Computed values

MnP-type CoP was studied in DFT-r2SCAN, where its absorptive part ε2 of the interband dielectric function averaged from 800 to 2500 nm equals 14. Sc3AsOS (P2_1/m, #11) was studied in DFT-r2SCAN, where its absorptive part ε2 of the interband dielectric function averaged from 800 to 2500 nm equals 17.